DFT results

Mg3Hg2S5 (I-4m2, #119)
functional: HSE06
mean electron effective mass: 0.24 m_e

ZrMo2O8 (P-3m1, #164), at 4.5 GPa
functional: rev-vdW-DF2
mean electron effective mass: 0.86 m_e

HgInBr4 (P-1, #2)
functional: r²SCAN+rVV10
mean electron effective mass: 0.89 m_e

Sb2Ga2S5Se (C2, #5)
functional: r2SCAN
remark: doubtful
mean electron effective mass: 0.61 m_e

Pb2BiSbTe5 (P1, #1)
functional: r2SCAN
mean electron effective mass: 0.24 m_e

MgAlAsSe (R3m)
functional: PBEsol
mean electron effective mass: 0.12 m_e

3R-LaCuO2, +1.6% (10-10) biaxial strain, out-of-plane dimension fixed
functional: PBEsol
remark: doubtful
mean electron effective mass: 0.79 m_e

NaMg3CdP3 (Pmm2, #25)
functional: r2SCAN
mean electron effective mass: 0.41 m_e